Simulation summary

Calculations on HfSnSi2O8 [I-4m2] with mBJ yield a hole eff. mass (directional harmonic avg.) of 2.946 mₑ.
Calculations on W2TaSi6 [C2/m] with DFT-LDA yield a density of states N(E) averaged over approximately EF ± 0.2 eV of 0.250 states/eV per atom.